{"formula": "SnHgSeTe", "sg": "P63mc, no. 186", "xc": "vdW-DF", "remark": "doubtful", "me* [m_e]": 0.31}
{"formula": "Ni7Zr", "sg": "P-6m2, no. 187", "xc": "r²SCAN", "K0 [GPa]": 193}
{"formula": "alpha-strontium metasilicate", "sg": "C2/c, no. 15", "case": "ε_biax = -1% in the (010) plane", "xc": "PBE0", "calculated band gap [eV]": 7.18}
{"formula": "monoclinic fergusonite lutetium niobate", "xc": "GGA-PBEsol", "calculated direct gap Eg,dir [eV]": 3.726}
{"formula": "Ti4HfSiN2", "sg": "P-6m2", "xc": "LDA", "cell volume per atom [Å^3/atom]": 12.9}
{"formula": "ZrU2", "sg": "P6/mmm, no. 191", "xc": "GGA-PBEsol", "formation enthalpy [eV per atom]": 0.12}
{"formula": "Zr2Ni4GaSb", "sg": "P-3m1", "case": "+2% uniaxial strain along [1-100], other dimensions held", "xc": "HSE06", "calculated band gap [eV]": 0.00}
{"formula": "Zn6Mg2SeSTe6", "sg": "Cm, no. 8", "case": "using the Cd2Zn6SeSTe6 cell parameters", "xc": "r²SCAN", "hole effective mass (harmonic mean over directions) [m_e]": 0.284}
{"formula": "Sc4SbS2", "sg": "Cmcm, no. 63", "case": "ε_biax = -1.5% in the (001) plane", "xc": "r²SCAN", "cell parameter a [angstrom]": 3.754, "unit cell dimension b [angstrom]": 11.95, "c-axis lattice parameter [angstrom]": 12.53, "crystal density [g/cm^3]": 4.320, "average distance from each atom to its closest neighbor [angstrom]": 2.560, "shortest Sb nearest-neighbour distance [angstrom]": 2.868}
{"formula": "CuRbF6", "sg": "R-3, no. 148", "case": "using the RbAuF6 cell parameters", "xc": "HSE06", "average distance from each atom to its closest neighbor [angstrom]": 1.933, "average Cu-site bond length (6 nearest neighbors) [angstrom]": 1.765}
{"formula": "ScCuMg2Se4", "sg": "I-4, no. 82", "case": "at p = 6 GPa", "xc": "PBE0", "calculated direct gap Eg,dir [eV]": 4.068}
{"formula": "AlCoGe", "sg": "P4/nmm, no. 129", "xc": "GGA-PBEsol", "crystal density [g/cm^3]": 6.335, "average distance from each atom to its closest neighbor [angstrom]": 2.446, "cell parameter a [angstrom]": 3.884, "c-axis lattice parameter [angstrom]": 5.511, "average Al-site bond length (10 nearest neighbors) [angstrom]": 2.637}